{"formula": "amorphous-phase SiO2", "case": "one He atom, at one cell's bottleneck, in a ring of 7 Si and 7 O atoms, centred 2.29 Å from the nearest atom of the undisturbed glass, closest contact He to O 2.38 Å", "xc": "r²SCAN+rVV10", "remark": "not checked against measurements; a learned potential made the glass", "overall permeation barrier along the optimal minimum-energy path (MEP) through the glass, referenced to the isolated gas species [eV]": 0.18, "overall diffusion barrier along the optimal minimum-energy path (MEP) through the glass, referenced to the lowest-energy site [eV]": 0.22, "change in the permeation barrier due to zero-point motion [eV]": 0.04}
{"formula": "unmodified tungsten (110)", "case": "ordered monolayer of the thiol C12H10S (R-SH → RS* + ½ H2, R = biphenyl-4-yl), 4.72 molecules per nm², 2 per cell", "xc": "optB88-vdW on rev-vdW-DF2 geometries", "remark": "not checked against measurements", "reaction energy per molecule relative to the uncoated surface and gas-phase molecules (negative = favorable) [eV]": -3.28}
{"formula": "hafnon (HfSiO4)", "case": "(H(i)–N(O)) defect complex, charge -1, spin 1/2, about C1 symmetry, nucleus: O with 1 Si at 1.61 Å and 2 Hf at 2.18 Å, 2.18 Å from the atom with the most spin", "xc": "PBEsol on HSE06 geometries", "remark": "this charge is never the stable one; not a gapped ground state in this method", "isotropic ¹⁷O HFCC [MHz]": 5.13, "¹⁷O anisotropic HFCC A_aniso (A∥ = A_iso + 2A_aniso) [MHz]": -0.61, "local spin population from Voronoi analysis [electrons]": 0.026}
{"formula": "monoclinic Ga2O3", "case": "P(O), threefold (two tetrahedral Ga neighbors) O site, charge -1, P relaxed off the site", "xc": "r2SCAN meta-GGA", "on-site IFC of P (softest axis) [eV/Å²]": 11.3, "middle eigenvalue of the on-site force-constant matrix of P [eV/Å²]": 20.9, "largest eigenvalue of the on-site force-constant matrix of P [eV/Å²]": 27.6}
{"formula": "gaseous CH2tBu", "case": "name: neopentyl radical", "xc": "PBE0-D3(BJ)//ωB97X-D3(BJ)", "remark": "not checked against measurements", "vertical IE [eV]": 8.21, "IP_ad (cation rearranges during geometry optimization) [eV]": 6.42, "vertical electron detachment energy of the anion [eV]": 0.39}
{"formula": "m-HfO2", "case": "(Vac(O)–Si(Hf)) defect complex, charge -2, on the O site with 3 Hf at 2.04 to 2.14 Å", "xc": "r2SCAN meta-GGA", "remark": "such values missed their lab check", "O 1s BE shift vs. defect-free bulk in the initial-state approximation (single atom 3.0 Å from the defect centre, higher-valued of 2 environments at this distance) [eV]": -0.17, "initial-state O 1s core-level binding-energy shift relative to the perfect crystal (single atom 3.1 Å from the defect center, lower value of the 2 inequivalent sites at that distance) [eV]": -0.22, "O 1s BE shift vs. defect-free bulk in the initial-state approximation (single atom 3.1 Å from the defect centre, higher-valued of 2 environments at this distance) [eV]": -0.08, "initial-state O 1s core-level binding-energy shift relative to the perfect crystal, averaged over 2 atoms 3.6 Å from the defect center [eV]": -0.99, "defect-induced change in the 1s binding energy of one oxygen atom 3.7 Å from the center of the defect (initial-state model, relative to the perfect crystal) [eV]": -0.28, "defect-induced change in the 1s binding energy of one oxygen atom 5.2 Å from the center of the defect (initial-state model, relative to the perfect crystal) [eV]": -0.66}
{"formula": "pristine α-Al2O3(0001)", "case": "O atom (bonded to N, and to Al of the surface) of intact adsorbed N2O, coverage 0.73 per nm²", "xc": "r²SCAN+rVV10", "d(O–N) [Å]": 1.20, "d(O–Al_surf) [Å]": 2.04, "vertical distance above the highest heavy atom of the adsorbate-free surface [Å]": 2.2}
{"formula": "the aqueous cleavage of the Si-Si bond of Si(SiH3)2(OH)-SiH3 (a cluster model of silicon) by HF", "case": "3 further explicit waters, etchant at 1 mol/L, associative path", "xc": "r²SCAN-D4/SMD//B3LYP-D4", "remark": "this method missed its lab check", "largest free energy barrier at 25 °C measured from the reactants or any preceding minimum [kJ mol⁻¹]": 93.0, "log10 of the per-bond transition state theory rate in s⁻¹ at 25 °C in 1 M etchant": -3.5}